{"compound": "tetragonal Cu2CaO4", "space_group": "I4_1/a", "method": "a photodiode's simulation (drift-diffusion, with HSE06's gap and AMSET on r2SCAN+U's bands)", "efficiency-bandwidth product [GHz]": 0.00, "photodiode quantum efficiency (QE) at 670 nm [%]": 0.00}
{"compound": "monoclinic AsTeSe3", "space_group": "P2_1/m", "method": "r2SCAN+rVV10", "bulk modulus B0 [GPa]": 33}
{"compound": "rhombohedral Ti8C3N4", "space_group": "R-3m", "method": "r2SCAN, from the optical spectrum", "intraband plasma frequency [eV]": 3.80}
{"compound": "ZnSr2Ge2O7 melilite", "method": "r2SCAN with independent particles and HSE06's gap, at long wavelengths", "independent-particle birefringence Δn in the long-wavelength limit": 0.035, "static refractive index in the independent-particle approximation": 1.71}
{"compound": "monoclinic YLa2C6", "space_group": "C2/m", "method": "optB86b-vdW", "theoretical density [g/cm³]": 5.16, "E_compound − E_competing phases [meV atom⁻¹]": 24, "DOS at the Fermi level [per eV per atom]": 0.32}
{"compound": "monoclinic Ni4P3O12", "space_group": "P2_1/c", "method": "r2SCAN+U", "modulus of rigidity (G) [GPa]": 58, "modulus of elasticity [GPa]": 144}
{"compound": "Ti6N5", "space_group": "C2/m", "system": "(131) surface", "method": "GGA-PBEsol", "surface energy per unit area [J m⁻²]": 1.7}
{"compound": "monoclinic Hf2Lu2O7", "space_group": "C2/m", "lab value": "Hf2Lu2O7 (disordered fluorite, Fm-3m): density 9.4 g/cm³ (approximate value)", "method": "r²SCAN", "theoretical density [g/cm³]": 7.92, "E_compound − E_competing phases [meV atom⁻¹]": 129, "E_coh [eV/atom]": 7.47}
{"compound": "BaSrZrNbO6", "space_group": "F-43m", "system": "(100) surface", "method": "r²SCAN", "surface energy per unit area [J m⁻²]": 1.2}
{"compound": "monoclinic Sn3BaS4", "space_group": "P2_1/c", "method": "r2SCAN+rVV10", "V/N [Å3/atom]": 26}
{"compound": "Ba4Ta2O9", "space_group": "P63/m", "system": "(0001) surface", "method": "r²SCAN", "surface energy per unit area [J m⁻²]": 0.7}
{"compound": "tetragonal Mg4Te3Se", "space_group": "P-4m2", "method": "DD-RSH-CAM with spin-orbit coupling", "calculated VBM–CBM gap [eV]": 3.5}
{"compound": "trigonal Al2MgSi2", "space_group": "P-3m1", "method": "r²SCAN", "mean linear thermal expansion coefficient at 300 K within the full quasi-harmonic approximation (r2SCAN) [ppm/°C]": 14.6, "fraction of the positive contribution to thermal expansion canceled by modes with negative Grüneisen parameters at 300 K (r2SCAN) [%]": 0.00}
{"compound": "orthorhombic SnTa3C", "space_group": "Cmcm", "method": "r²SCAN", "bulk modulus B0 [GPa]": 191}
{"compound": "tetragonal SnAl2CaAs4", "space_group": "I-42m", "method": "r2SCAN+rVV10", "modulus of rigidity (G) [GPa]": 17, "modulus of elasticity [GPa]": 47}
{"compound": "monoclinic Ba4AsSBr2", "space_group": "P2/m", "system": "(001) surface", "method": "r2SCAN+rVV10", "surface energy per unit area [J m⁻²]": 0.5}